Within DFT (r2SCAN), GaIrMg (P6̄m2, hexagonal) is found to have an absorptive part ε_2 of the interband dielectric function averaged from 800 to 2500 nm of 6.6.